DFT results

harmonic transition-state theory on r²SCAN+rVV10//rev-vdW-DF2 gives the reaction Ir(cyclo[CCHCHCHCH])(cod)* → Ir(cod)* + cyclo[CCHCHCHCH]* on Ir(111) (cod: 1,5-cyclooctadiene) (remark: the same calculation in rev-vdW-DF2 missed its lab check on barriers; the saddle has no imaginary mode on a rigid slab) a lg(k$_{fwd}$/s⁻¹) at 200 °C of 6.4, a lg(k$_{fwd}$/s⁻¹) at 300 °C of 7.7, a lg(k$_{fwd}$/s⁻¹) at 400 °C of 8.5 and a log10 k$_{b}$ (s⁻¹ per site, unit coverages) at 300 °C of 11.2. HSE06-D3(BJ)//r²SCAN+rVV10 predicts that the etch step PF3(g) → F (on 2 Zn) + PF2 (on 1 O and 1 Zn) (PF3 breaking its P-F bond) on bare WZ ZnO (10-10) surface (1.34 nm² cell) (remark: not checked against measurements; the path starts from an adduct; the saddle covers only a later part of the step) has a barrier height above the first point on the reaction path of 0.07 eV and an E(TS) − E(separated reactants) of -1.48 eV. PBE0-D3(BJ) gives the gas-phase reaction Ge(OiPr)4 + HF → GeF(OiPr)3 + iPrOH (remark: not checked against measurements; the barrier from the reactants' complex may be much higher) an enthalpy of activation at 298 K (one step, relative to separated reactants) of 21.3 kJ mol⁻¹ and an entropy of the transition state relative to the separated reactants at 298 K and 1 bar, single step of -140 J/(mol K). rev-vdW-DF2 predicts that CH2CHCCH adsorbed on Al/Co-terminated CoAl(110) has a smallest bond length between C of the adsorbate and Co of the surface of 1.94 angstrom, a smallest bond length between C of the adsorbate and Al of the surface of 2.15 angstrom, a smallest bond length between H of the adsorbate and Co of the surface of 1.78 angstrom, a r$_{max}$(C–H), adsorbate-internal bonds of 1.16 angstrom and a longest C–C bond in the adsorbed species of 1.45 angstrom. r²SCAN gives an O atom (bonded to 2 Ga and 1 Zn; 3.38 Å from the defect) at an O vacancy holding one H (charge +1; as H on metal; the missing O was bonded to 1 Ga and 3 Zn; nearest metals Ga at 1.9 Å, Zn at 2.1 Å, Zn at 2.7 Å, Zn at 3.3 Å and Zn at 3.4 Å) in low-density a-InGaZnO$_{4}$ model with ρ = 5.53 g·cm⁻³ (remark: not checked against measurements; a learned potential made the glass; without the cell's charged background, about 0.2 eV higher per unit of positive charge; with the core hole its sign may differ) an initial-state O 1s core-level binding energy shift relative to the O average in the defect-free film of 0.27 eV and an initial-state O 1s core-level shift (CLS) from the same atom's binding energy in the pristine structure of 0.14 eV. ωB97X-V predicts that the homogeneous gas reaction of Ni(PF$_{3}$)$_{3}$ with N$_{2}$O yielding NiO(PF$_{3}$)$_{3}$ and N$_{2}$ by transfer of an oxygen atom (remark: a species has a lower, rearranged form; a species is a high-lying triplet, not what would really form) has a length of the newly formed Ni–O bond in the first product of 1.69 angstrom, a Ni–O Mayer bond order in the first product (new bond) of 1.47 and a Ni Hirshfeld charge (first product) of -0.09 e. r²SCAN+rVV10 predicts that the reaction O-SiMe3* + O3 → O-SiMe2(OOOMe)* (oxidant's insertion; following O-H* + SiMe3(NMe2) → O-SiMe3* + HNMe2; the grafted Si is bonded to one O of the surface) on α-cristobalite SiO$_{2}$(101) with 4.9 single Si-OH groups per nm² (1.63 nm² cell) has a Si-O bond length of the newly formed bond in the product of 1.69 angstrom and a C-O bond length of the newly formed bond in the product of 1.43 angstrom. rev-vdW-DF2 gives the reaction H$_{2}$O* + Cl* → HCl* + OH* on the Ni(111) surface (remark: not checked against measurements) a ΔE$_{r}$ (each adsorbed species calculated separately) of 1.22 eV. r²SCAN-D4//ωB97X-D3(BJ) gives the reactant complex of the gas-phase oxidative addition Ir(EtCp) + H2O → IrH(EtCp)(OH) (triplet) (remark: not checked against measurements; strong spin-orbit coupling is left out) a ΔH_298 with respect to the isolated reactants of -89.2 kJ mol⁻¹. transition-state theory on rev-vdW-DF2//r²SCAN+rVV10 gives tetrakis(dimethylamido)hafnium adsorbed on a full inhibitor layer of aniline (bound by aniline + OH* → C6H6N* + H2O; 4.2 per nm²) on OH-terminated amorphous HfO$_{2}$ (6.7 OH nm⁻²) (1.19 nm² cell, gas at 10 Pa) (remark: not checked against measurements; one patch of a glass that a learned potential made; with estimated vibrations) a log10 of the equilibrium fractional coverage by the intact molecule at 250 °C, ignoring reactions of -10.0. PBEsol + Boltzmann transport with a constant mean free path gives KCu2Se2 (I4/mmm) (r2SCAN structure) (remark: not checked against measurements) a [ρ(B) − ρ(0)]/ρ(0) (orbital, B ⊥ J, mean of three axes, Bλ = 100 T nm) of 1.0 %, a [ρ(B) − ρ(0)]/ρ(0) (orbital, B ⊥ J, mean of three axes, Bλ = 1000 T nm) of 43 %, an ordinary (orbital) longitudinal magnetoresistance averaged over three axes at a field–mean-free-path product of 100 T nm of 0.32 % and an ordinary (orbital) longitudinal magnetoresistance averaged over three axes at a field–mean-free-path product of 1000 T nm of 5.2 %. detailed balance with unit sticking on r²SCAN+rVV10//rev-vdW-DF2 gives CH3NHCH2CH2N(CH3)CH3 adsorbed on Ni/Si-terminated NiSi(111) (remark: the same calculation in rev-vdW-DF2 missed its lab check on binding energies) a desorption rate constant at 200 °C, log10(k/s⁻¹) of -1.6, a desorption rate constant at 300 °C, log10(k/s⁻¹) of 2.1 and a desorption rate constant at 400 °C, log10(k/s⁻¹) of 4.7.